Q: What does transition-state theory on r²SCAN+rVV10 give for the reaction Y-O + NH3 → Y-NH2 + H-O of one molecule with one Y-O bond in amorphous Y2Si2O7 network (at one 2.39 Å bond picked for a low transition state, with the attacked Y bonded to 8 O, and the leaving O to 1 Si and 2 Y at angles of 92° and 112° to the bond) (remark: not checked against measurements; a learned potential made the glass; other bonds change too; the search is unsure in glasses with a metal; no tunnelling or back reaction)?
A: The log10(k/s⁻¹) at 400 °C, with the molecule already next to the bond is 9.9, the log10 of the reaction rate per bond in s⁻¹ at 400 °C, in equilibrium with the gas at 1 bar is 3.5, the log10(k/s⁻¹) at 900 °C, with the molecule already next to the bond is 11.1 and the log10 of the reaction rate per bond in s⁻¹ at 900 °C, in equilibrium with the gas at 1 bar is 4.1.

Q: What does r2SCAN give for Zn on Hf's site near the interface of amorphous HfO2 on amorphous InGa3Zn2O8 (0.1 Å into the amorphous InGa3Zn2O8 from interface 1, at a site bonded to 6 O, Fermi level at the VBM of amorphous InGa3Zn2O8, against hcp Zn and hcp Hf) (remark: one site in one model; includes a wider rearrangement of the stack; not converged with the cell's size; its depth differs with its charge; not checked against measurements)?
A: The E^f (q = -2) is 10.47 eV.

Task: estimate the rev-vdW-DF2 result for the band of the bend of CH bonded to two C, Ir and Pt (mixed with the bend of CH bonded to two C and Pt; twist of CH2 bonded to C and Ir; the 2nd highest in wavenumber of 5 such; one mode per cell) at the reacting site after the step Pt(MeCp)Me3 → C9H15Pt* + H* (Pt(MeCp)Me3 dissociates at a C-H bond of the ring's methyl) on bare Ir(111) (1.0 nm² cell) (remark: not checked against measurements; the product may have lower forms).
Answer: IR band intensity per simulation cell (electric field along the surface normal) 0.0 km/mol

Q: What does rev-vdW-DF2//r²SCAN+rVV10 give for a neutral Al atom on C's site in clean diamond(001)-2×1 (1.01 nm² cell) (remark: r2SCAN+rVV10 missed its lab check; its electronic state is in doubt)?
A: The segregation energy to the first (top) atomic layer from the 9th (negative = energetically favored) is -6.13 eV, the segregation energy from the ninth to the third atomic layer (between the dimer rows), negative if favourable is -2.61 eV and the E_seg(9→6), negative = favourable is -0.20 eV.

Q: What does LAK on r²SCAN geometries give for an O atom (neighbours Ga at 1.87 Å (which has 4 O), Zn at 2.08 Å (4 O), In at 2.18 Å (6 O), In at 2.40 Å (6 O); 2.6 Å from the defect) at an O vacancy (charge +2; the missing O was bonded to 1 In and 2 Ga; nearest metals In at 2.4 Å, Ga at 2.4 Å, Zn at 2.7 Å, Zn at 2.8 Å and Zn at 3.0 Å) in amorphous In-Ga-Zn oxide (In:Ga:Zn = 1:2:1) (remark: such values missed their lab check; a learned potential made the glass)?
A: The ¹⁷O quadrupolar coupling constant C_Q is -3.13 MHz and the quadrupolar asymmetry is 0.78.

Q: What does rev-vdW-DF2 give for the band of the rock of SiH3 bonded to Ge (mixed with the rock of SiH3 bonded to Si; 2 modes per cell) at the reacting site after the step Si2H6(g) → SiH3* + SiH3* (at two bonded surface atoms (bare Si and bare Ge)) on otherwise H-covered Si(110) (1.3 nm² cell) (remark: not checked against measurements; the product may have lower forms)?
A: The IR band intensity per simulation cell (electric field along the surface normal) is 1.2 km/mol.

Q: What does optB88-vdW//rev-vdW-DF2 give for the elementary step SiCH3* + H* → CH4* + Si* on CoSi2(110) with mixed Co/Si termination (remark: not checked against measurements)?
A: The energy of reaction with all species adsorbed separately is 0.41 eV.

Q: What does harmonic transition-state theory on optB88-vdW//rev-vdW-DF2 give for cyclo[C(CH3)(NCH3)N(CH3)Si]* → SiN(C(CH3)(NCH3))(CH3)* over the (111)-oriented Ni surface (remark: the same calculation in rev-vdW-DF2 missed its lab check on barriers; the saddle has no imaginary mode on a rigid slab)?
A: The log10 kr (s⁻¹) for the reverse reaction at 300 °C is 6.7.

Task: estimate the r²SCAN-D4//ωB97X-D3(BJ) result for the gas-phase dissociative ionization e⁻ + Cu(acac)(PMe3) → Cu(acac)⁺ + PMe3 + 2 e⁻ (acac: acetylacetonato) (remark: not checked against measurements; the double hybrid and the other functionals disagree).
Answer: thermochemical reaction threshold ΔE(0 K) 9.36 eV

Task: estimate the r2SCAN result for the N_O–H_i complex in β-gallium oxide (on the O site with 3 Ga neighbours at a mean 1.87 Å, net spin 1 μB at charge +1 and 0 μB at charge 0, in a metastable form at charge 0) (remark: one charge is never the lowest (negative U)).
Answer: ΔQ in the one-dimensional configuration coordinate diagram (+1/0) 1.94 amu^½ Å and largest atomic displacement between the +1 and 0 charge states 0.20 Å

Q: What does LAK on r²SCAN geometries give for an O atom (bonded to 1 Ga and 2 Zn; to 1 Ga and 3 Zn without the defect; 3.66 Å from the defect) at interstitial H (charge -1; as H on metal; nearest metals Zn at 1.7 Å, Zn at 1.7 Å, Zn at 2.6 Å, Ga at 2.7 Å and Zn at 2.7 Å) in amorphous Ga-Zn oxide (Ga:Zn = 1:2) (remark: such values missed their lab check; a learned potential made the glass; usually not the lowest form at this charge)?
A: The ¹⁷O quadrupolar coupling constant C_Q is 2.77 MHz.

Q: What does PBEsol give for a lone Rh adatom at a square-microfaceted A step on Au(111) (remark: the same calculation in r2SCAN+rVV10 missed its lab check on metal adatoms; the adatom is metastable, as it's lower once it enters or rearranges the surface)?
A: The E_ads(step foot) relative to the gas-phase atom (negative = exothermic) is -4.978 eV.

Q: What does rev-vdW-DF2 give for the band of the twist of CH2 bonded to C and Ru (mixed with the rock of CH2 bonded to C and Ru; 2 modes per cell) at the reacting site after the step Ru(dmbd)(CO)3 → Ru(dmbd)(CO)2* + CO* (dmbd = 2,3-dimethylbutadiene) on bare W(110) (1.1 nm² cell) (remark: such values missed their lab check in r2SCAN+rVV10; the product may have lower forms)?
A: The intensity-weighted mean harmonic frequency is 752 cm-1.

Q: What does RPBE at r²SCAN's lattice give for the Si_In–Zn_In complex in bixbyite indium oxide (charge 0, C1 symmetry) (remark: the structure may be metastable in r2SCAN)?
A: The ⟨d(Si–O)⟩ over 4 O neighbors of the defect Si is 1.705 Å.

Q: What does r²SCAN+rVV10 give for an M-phase (P21/c) ZrO2 (111) film with 5 layers of metal ions and vacuum on both sides (at -3% biaxial strain, bare) (remark: this method missed its lab check)?
A: The relative change in interlayer spacing from the bulk value for cation layers 1 and 2 (layer 1 at the surface, mean of the two faces) is 0.1 % and the relative change in interlayer spacing from the bulk value for cation layers 2 and 3 (layer 1 at the surface, mean of the two faces) is 1.2 %.

Task: estimate the binary-encounter-Bethe (BEB) theory on Hartree-Fock orbitals with an ωB97M-V threshold result for gaseous SiHMe2Cl (name: chlorodimethylsilane) (remark: this method missed its lab check).
Answer: maximum total electron ionization cross section σ_max 12.2 Å²

Q: What does HSE06 ΔSCF give for a Si atom (bonded to 1 H at 1.79 Å and 3 C at 1.83 to 1.86 Å; bonded to the added H; 3.9 Å into the 4H-SiC from the interface) at interstitial H (charge +1; 3.3 Å into the 4H-SiC from the interface) in a stack of (11-20) 4H-SiC with a nitrided SiO2 dielectric (remark: atoms' shifts narrowly missed their lab check; one small model of the interface; the frozen core made Si's shifts 12% too large in test molecules)?
A: The Si 2p chemical shift relative to the same atom in the absence of the defect is 1.16 eV.

Q: What does HSE06 give for H_i near the interfaces of ZrO2 with a SiO2 interlayer on Si(001) (2.1 Å into the amorphous SiO2 from interface 2, the first interface of SiO2 with ZrO2, bonded to 1 O at charge +1, bonded to 1 Zr at charge -1) (remark: one site in one model)?
A: The total spin magnetic moment (q = +1) is 0.00 Bohr magnetons, the nearest-neighbour distance of the H atom (H–O), q = +1 is 0.970 Å and the IAO charge of the H atom, charge state +1 is 0.41 e.

Q: What does rev-vdW-DF2 give for HCOOH adsorbed on Mo(110) precovered with 4.5 N(CH3)2 per nm² (1.12 nm² cell) (remark: the layer rearranges into a higher form than its reference, and a lower one may exist)?
A: The net Bader charge of the adsorbate is -0.99 e, the work function change upon adsorption, ΔΦ is -0.16 eV and the highest harmonic vibrational frequency of the adsorbate is 3530 cm-1.

Q: What does harmonic transition-state theory on RPBE//rev-vdW-DF2 give for Si3H8* → SiH3SiH2SiH2* + H* on Si/Ti-terminated Ti5Si3(0001) (remark: the program warned about an electronic state; an adsorbate has partly split; it probably has a faster way to split)?
A: The log10 of the site-normalized backward rate constant in s⁻¹ at unit coverages, 300 °C is -3.2.

Q: What does RPBE//rev-vdW-DF2 give for the reaction Zr(CH3O)(MeCp)2(CH3)* + H* → Zr(CH3O)(MeCp)(CH3)* + MeCpH* on Al-terminated D023-ZrAl3(110) (MeCpH: 1-methylcyclopentadiene) (remark: the path may rise further; only an estimate, as no saddle converged)?
A: The energy barrier measured from the isolated adsorbed reactants is 1.95 eV.

Q: What does r2SCAN give for antipolar orthorhombic (Pbca) Hf0.5Zr0.5O2 with Sr on 3.12% of the cation sites and compensating vacancies on 1.56% of the O sites (clamped to the polar phase's (111) plane at +2% biaxial strain, in its own lowest orientation, one quasi-random Zr16Hf15SrO63 cell) (remark: not checked against measurements)?
A: The energy difference from the polar Pca2_1 film, E − E_film(Pca2_1) is -3.1 meV per formula unit.

Q: What does HSE06-D3(BJ)//r²SCAN+rVV10 give for the ligand transfer F* + B(NMe2)3 → NMe2* + BF(NMe2)2, which hands NMe2 to a top Li atom (originally bonded to 5 F) on LiF(100) (1.18 nm² cell) (remark: r2SCAN+rVV10 missed its lab check on barriers; a lower path may exist; a surface atom is also pulled from its site; the product has a lower form; the saddle may be that of another motion)?
A: The highest overall barrier between any state and a later state, with the desorption step counted is 3.83 eV.

Q: What does r2SCAN give for a suspended (112)-oriented film, 1.22 nm in thickness, of diplatinum silicide [I4/mmm, tetragonal] (6 atomic layers) (remark: not checked against measurements)?
A: The formation energy per atom relative to the parent bulk crystal at 0 K is 0.238 eV atom⁻¹ and the excess energy per unit nominal surface area at 0 K is 1.51 J/m².